{"formula": "MoBr4 adspecies on the Si termination of Mo5Si3(110)", "xc": "rev-vdW-DF2", "remark": "some starts fell apart, so it may be short-lived", "shortest Mo-Si distance (adsorbate Mo, surface Si) [angstrom]": 2.45, "shortest Mo(adsorbate)–Mo(surface) bond length [angstrom]": 2.90, "shortest Br-Mo distance (adsorbate Br, surface Mo) [angstrom]": 2.68, "longest intra-adsorbate Mo-Br bond length [angstrom]": 2.65}
{"formula": "gas-phase protolysis Sc(N(CH3)2)3 + HCOOH → Sc(N(CH3)2)2(HCOO) + HN(CH3)2", "xc": "ωB97X-D3(BJ)", "length of the newly formed Sc–O bond in the first product [angstrom]": 2.18, "Mayer bond index for the Sc-O bond formed in the first product": 0.96, "Hirshfeld charge of Sc in the first product [e]": 0.65, "H-N distance (new bond, second product) [angstrom]": 1.01, "Mayer bond order of the new H-N bond in the second product": 0.98}
{"formula": "1T-PtS2 monolayer, free-standing, with adjacent upper-face and lower-face S vacancies at minimum separation and one Sc atom", "xc": "RPBE on r2SCAN+rVV10 geometries", "remark": "the same calculation in r2SCAN+rVV10 missed its lab check; the empty opening is metastable", "transition-state energy for penetration relative to the free atom [eV]": -5.09, "energy relative to an adatom on the pristine sheet at the transition state for passing through [eV]": -1.44}
{"formula": "bare RuAl(110)", "case": "ordered monolayer of the carboxylic acid C12H25NO2 (R-COOH → RCOO* + ½ H2, R = 11-aminoundecyl), 5.32 molecules per nm², 2 per cell", "xc": "r2SCAN+rVV10 on rev-vdW-DF2 geometries", "remark": "this kind of calculation missed its lab check; r2SCAN+rVV10's magnetism here may be an artefact; such changes were mostly too negative", "work function shift ΔΦ on coating [eV]": -1.99}
{"formula": "diffusion of the pair of substitutional P and a vacancy on Rh sites along the Σ5 (310)[001] symmetric tilt grain boundary in CsCl-type RhAl", "xc": "DFT (PBEsol)", "remark": "not checked against measurements", "energy change on moving the defect from bulk RhAl to the boundary (negative if energetically favourable) [eV]": -2.60}
{"formula": "substitutional Mo replacing one N atom at a depth of 4.8 Å beneath the N-terminated ε-TaN(10-11) surface", "case": "Mo relaxes off the site", "xc": "r2SCAN+rVV10 on rescaled rev-vdW-DF2 geometries", "remark": "the same calculation in rev-vdW-DF2 missed its lab check on pure metals; metastable, as a structure with a displaced host atom lies over 1 eV lower", "substitutional energy of Mo in place of N (Mo from bulk Mo, N to NH3 gas − 3/2 H2) [eV]": 9.41}
{"formula": "α-cristobalite SiO2(101) surface with 4.9 single silanol groups per nm²", "case": "band of the symmetric C-H stretch of CH3 bonded to N (6 modes per cell) at the reacting site after the step Mg-O-H* + Hf(NMe2)4 → Mg-O-Hf(NMe2)3* + HNMe2 (earlier: MgCp2 binds at O-H and loses Cp as CpH, then H2O replaces the grafted group's Cp with OH, releasing CpH), 1.6 nm² cell", "xc": "rev-vdW-DF2", "remark": "such values missed their lab check in r2SCAN+rVV10; the product may have lower forms", "ω_harm (intensity-weighted mean) [1/cm]": 2862}
{"formula": "rutile SnO2", "sg": "P42/mnm", "case": "C on O's site, net spin 1 μB at charge +5 and 0 μB at charge +4, in a metastable form at charge +4", "xc": "DD-r2SCAN", "remark": "it has rearranged away from the named sites; one charge is never the lowest (negative U); the same atoms are lower as another defect; an unsure charge correction; such values missed their lab check", "emission linewidth at 0 K for electron capture by the +5 charge state [eV]": 0.38, "luminescence band width at 0 K for capture of a hole by the defect with charge +4 [eV]": 0.47}
{"formula": "amorphous 1:2:1 indium-gallium-zinc oxide", "case": "Ga atom (neighbours O at 1.91, 1.95, 2.00 and 2.06 Å; H at 1.67 Å; nearest metal Zn at 2.90 Å; 1.67 Å from the defect) at an O vacancy holding two H (charge +2; as one H on metal and a hydroxyl; the missing O was bonded to 1 In, 1 Ga and 1 Zn; nearest metals Zn at 1.9 Å, Ga at 2.1 Å, In at 2.9 Å, Ga at 3.3 Å and Ga at 3.3 Å)", "xc": "r2SCAN ΔSCF", "remark": "not checked against measurements; a learned potential made the glass; without the cell's charged background, about 0.2 eV higher per unit of positive charge", "Ga 2p core-level shift (CLS) from the mean Ga binding energy in the pristine film [eV]": 0.13}
{"formula": "borophosphosilicate glass with a 3:2:14 molar ratio of boron to phosphorus to silicon (model composition Si28B6P4O75)", "case": "reaction Si-O + HBr → Si-Br + H-O of one molecule with one Si-O bond, at one 1.62 Å bond picked for a low transition state, with the attacked Si bonded to 4 O, and the leaving O to 1 B and 1 Si at an angle of 123° to the bond", "xc": "PBE0-D3(BJ) on r2SCAN+rVV10 geometries", "remark": "barely checked against measurements; the glass is a bond-switching model; probably about 0.2 eV too low, to judge by coupled cluster on molecules; a higher saddle may lie on the way", "reaction barrier measured from the free molecule and the empty glass [eV]": 0.69, "Ea (from the molecule's lowest state next to the bond) [eV]": 1.01}
{"formula": "gas-phase dissociation MoF5(hmds)⁺ → MoF4(hmds) + F⁺", "case": "hmds: bis(trimethylsilyl)amido", "xc": "ωB97M-V//ωB97X-D3(BJ)", "remark": "not checked against measurements; the ion is at best metastable", "dissociation energy D_0 [eV]": 11.21}
{"formula": "GeO2 on (001)-oriented Ge", "case": "O atom (bonded to 2 Ge at 1.73 to 1.75 Å with an angle of 129°; 2.7 Å from the defect's centre; 4.0 Å into the amorphous GeO2 from the interface) at an O vacancy (charge 0; 1.5 Å into the amorphous GeO2 from the interface) in a stack", "xc": "PBEsol ΔSCF on HSE06 geometries", "remark": "atoms' shifts narrowly missed their lab check; one small model of the interface", "ΔBE (O 1s, same atom, with defect minus without) [eV]": -0.49, "O 1s ΔBE, initial-state part (with defect minus without, same atom) [eV]": -0.19, "final-state contribution to the O 1s core-level shift relative to the same atom without the defect [eV]": -0.30}
{"formula": "the aqueous cleavage of the Si-N bond of Si(OSiH3)(NH2)2-NHSiH3 (a cluster model of silicon oxynitride) by water", "case": "3 further explicit waters, in pure water, an alternative to the lowest path found, associative path", "xc": "ωB97M-V/C-PCM//B3LYP-D4", "remark": "this method missed its lab check; ωB97M-V's Si-N barriers are far below those from measured etch rates", "effective activation Gibbs energy at 25 °C (maximum rise above the lowest preceding minimum, reactants included) [kJ/mol]": 94.7}
{"formula": "Co", "sg": "P63/mmc", "case": "triangular 10-atom Co island on the (0001) surface, unreconstructed, one layer high on the crystal's own sites, 6×6 cell, bounded by B steps (triangular microfacets)", "xc": "DFT (PBEsol)", "energy gain upon relaxation [eV]": 0.49, "mean intra-island bond length [angstrom]": 2.401, "average height above the clean terrace [angstrom]": 1.87, "mean magnetic moment of the island's atoms [Bohr magnetons]": 1.8}
{"formula": "zinc-blende ZnS", "sg": "F-43m, no. 216", "case": "vacancy–vacancy complex (VS–VS), charge +2, atom: S with 4 Zn at 2.26 to 2.42 Å, 3.8 Å from the defect", "xc": "HSE06 ΔSCF on r2SCAN geometries", "remark": "such values missed their lab check, which had only other elements", "S 2p binding energy shift with respect to the pristine bulk [eV]": 1.08}
{"formula": "reaction [WO2(C2HO4)(C2H2O4)(OH)(H2O)] + C2H2O4 ⇌ [WO2(C2HO4)2(C2H2O4)(H2O)] + H2O in aqueous solution", "case": "ligand, in any protonation state: oxalate", "xc": "r2SCAN-D4/SMD//B3LYP-D4 with no outer waters", "remark": "not checked against measurements, and ωB97M-V/SMD's mean absolute error on binding constants is 9.3 log units", "logarithmic equilibrium constant log K at 25 °C": -4.7}